Computed values

| Compound | Symmetry | Functional | Density of states within about 0.2 eV of the Fermi level [states/eV per atom] | Mean Fermi velocity [10⁵ m/s] |
|---|---|---|---|---|
| TaVCSi | R3m, rhombohedral | GGA-PBEsol | 0.901 | 3.487 |